Computed values

carbon tetrafluoride phase II, at 2 GPa; r2SCAN+D4; calculated bandgap energy: 10.88 eV
Au2Sn (I4/mmm); MACE-MPA-0 (machine-learned potential); atomic volume: 20.7 A^3/atom